First-principles data

At the r2SCAN molecular dynamics level, the recoil ejection of H from the surface of aminated m-HfO2(001) with 3.8 NH2 and 3.8 OH per nm², all in bridging positions (kick along the outward normal to the H atom, which has 1 H-O bond to the surface and lies 1.39 Å below the highest atom, 1.06 nm² cell at 0 K, one trajectory after a recoil of 6.002 eV) shows a H restoring force (t = 40.21 fs) of 0.01 eV/Å.

At the LAK on r2SCAN geometries level, an In atom (bonded to 6 O at 2.04 to 2.27 Å) in amorphous InZnO_x (In/Zn = 5/1) (defect-free, quenched sample 4) (remark: such values missed their lab check, which had only other elements; a learned potential made the glass; the sign means little, as η is near 1) shows an indium-115 quadrupolar coupling C_Q of -190 MHz.

According to DFT-r2SCAN, SiC [P63mc] (6H polytype, in shear on (10-10) along [-12-10], other stresses relaxed) has an interatomic distance of the most elongated Si-C neighbor pair at 17.5% applied shear strain of 1.955 Å, an interatomic distance of the most elongated Si-C neighbor pair at 21% applied shear strain of 1.969 Å, an interatomic distance of the most elongated Si-C neighbor pair at 24.5% applied shear strain of 1.982 Å, an interatomic distance of the most elongated Si-C neighbor pair at 28% applied shear strain of 1.993 Å, an interatomic distance of the most elongated Si-C neighbor pair at 31.5% applied shear strain of 2.000 Å and an interatomic distance of the most elongated Si-C neighbor pair at 35% applied shear strain of 2.003 Å.

At the ωB97M-V/C-PCM//B3LYP-D4 level, Si-Si bond oxidation by H2O2 in water (silicon cluster model SiH2(SiH3)-SiH3) (4 further explicit waters, etchant at 1 mol/L, multistep oxidation) (remark: this method missed its lab check) shows a Gibbs free energy of the reactant complex relative to the separated reactants at 25 °C of 36.1 kJ/mol, a Gibbs free energy of the intermediate (bond intact) relative to the separated reactants at 25 °C of 106.3 kJ/mol, a Gibbs free energy change from the free reactants to the second transition state (Si–O bond forms as the Si–Si and O–O bonds break) at 25 °C of 125.2 kJ/mol and a Gibbs free energy of the product complex relative to the separated reactants at 25 °C of -465.1 kJ/mol.

At the DFT-HSE06 level, a Pd atom occupying an Al lattice site in corundum (Al2O3) (charge 0, spin 1/2, about C1 symmetry, nucleus: O with 4 Al at 1.85 to 1.98 Å, 4.7 Å from the atom with the most spin) shows a principal component of A(¹⁷O) with the smallest absolute value of -2.17 MHz, a principal component of A(¹⁷O) with the second-largest magnitude of -2.19 MHz, a principal component of A(¹⁷O) with the largest absolute value of -6.27 MHz and a core contribution to the ¹⁷O Fermi contact term of 0.98 MHz.

At the PW6B95-D3(BJ)//ωB97X-D3(BJ) level, an intermediate of the gas-phase ligand exchange Rh(Me-amd)(CO)2 + SiH3N(CH3)2 → Rh(N(CH3)2)(CO)2 + SiH3N(C(CH3)(NCH3))(CH3) (singlet, with both the old and the new bonds; Me-amd: N,N'-dimethylacetamidinate) (remark: not checked against measurements) shows a H − H(separated reactants) at 298 K of -9.7 kJ/mol.

At the PBEsol + Kubo-Greenwood level, randomly placed Pt atoms on Ni sites in NiAl [Pm-3m] (25.0 per 100 lattice sites, or 50% of the Ni sites, atoms at rest, averaged over directions) (remark: spin-orbit coupling, which is left out, would probably raise it) shows an electrical resistivity in the T → 0 limit of 11.9 uOhm cm and a residual resistivity per unit defect concentration of 0.48 μΩ cm per % of sites.

At the rev-vdW-DF2 level, NiCp(NO) adsorbed on Si-terminated NiSi2(111) precovered with 2.6 N(CH3)2 per nm² (1.15 nm² cell) shows a d(Ni–N) in the adsorbate of 1.86 Å and a d(N–O) in the adsorbate of 1.51 Å.